First-principles data

formula  system  theory  remark  result
monoclinic Ga2O3 (β phase, C2/m) with a substitutional W density of 9.5×10²⁰/cm³ (2.5% of the Ga lattice sites)  periodic neutral impurity centers, 6 O in the first coordination shell, pristine r2SCAN lattice vectors, non-SOC calculation  TASK on r2SCAN geometries  not checked against measurements  computed mean energy of the second-lowest majority-spin impurity band in the gap (above the valence band edge) 3.78 eV; computed bottom of the second-lowest majority-spin impurity band in the gap (above the valence band edge) 3.77 eV; computed top of the second-lowest majority-spin impurity band in the gap (above the valence band edge) 3.78 eV; filling of the second-lowest majority-spin impurity band in the gap 100 %; share on W of the second-lowest majority-spin impurity band in the gap 79 %; share of the second-lowest majority-spin intragap impurity band carried by the host atoms adjacent to the W dopant 14 %
3C-SiC:Ga (F-43m, [Ga] = 1.5×10²¹ cm⁻³, 3.12% of C sites)  periodically repeated neutral dopants, lattice constants fixed at the undoped r2SCAN values, no SOC  HSE06 on r2SCAN geometries  not checked against measurements; the valence band edge is ill-defined  computed mean energy of the second-lowest majority-spin impurity band in the gap (above the valence band edge) 0.95 eV; computed bottom of the second-lowest majority-spin impurity band in the gap (above the valence band edge) 0.75 eV; computed top of the second-lowest majority-spin impurity band in the gap (above the valence band edge) 1.08 eV; filling of the second-lowest majority-spin impurity band in the gap 100 %; share on Ga of the second-lowest majority-spin impurity band in the gap 28 %; share of the second-lowest majority-spin intragap impurity band carried by the host atoms adjacent to the Ga dopant 24 %
3C-SiC:In (F-43m, [In] = 1.8×10²¹ cm⁻³, 3.7% of C sites)  periodically repeated neutral dopants, lattice constants fixed at the undoped r2SCAN values, no SOC  LAK on r2SCAN geometries  not checked against measurements  computed mean energy of the second-lowest majority-spin impurity band in the gap (above the valence band edge) 1.96 eV; computed bottom of the second-lowest majority-spin impurity band in the gap (above the valence band edge) 1.60 eV; computed top of the second-lowest majority-spin impurity band in the gap (above the valence band edge) 2.31 eV; filling of the second-lowest majority-spin impurity band in the gap 98 %; share on In of the second-lowest majority-spin impurity band in the gap 31 %; share of the second-lowest majority-spin intragap impurity band carried by the host atoms adjacent to the In dopant 25 %
4H-SiC (P63mc) with Ga on 6.25% of the C sites (3.0×10²¹ cm⁻³)  periodic array of neutral dopants, site beside 4 Si (hexagonal), at the undoped r2SCAN lattice, site symmetry 3m, no spin-orbit coupling  TASK on r2SCAN geometries  not checked against measurements; another form is close in energy, and other methods may prefer it; the valence band edge is ill-defined  computed mean energy of the second-lowest majority-spin impurity band in the gap (above the valence band edge) 1.63 eV; computed bottom of the second-lowest majority-spin impurity band in the gap (above the valence band edge) 0.60 eV; computed top of the second-lowest majority-spin impurity band in the gap (above the valence band edge) 2.47 eV; filling of the second-lowest majority-spin impurity band in the gap 77 %; share on Ga of the second-lowest majority-spin impurity band in the gap 37 %; share of the second-lowest majority-spin intragap impurity band carried by the host atoms adjacent to the Ga dopant 30 %